Calculated properties

formula	symmetry	method	result
(110) tetragonal BaAg2Ge2 surface	I4/mmm	DFT-r2SCAN	E_surf 0.78 J/m2
trigonal KNaBa2V2O8	P-3m1	DFT-r2SCAN	density 4.17 g/cm^3; decomposition energy ΔEd (compound minus competing phases) 37 meV atom⁻¹; cohesive energy Ec 5.54 eV atom⁻¹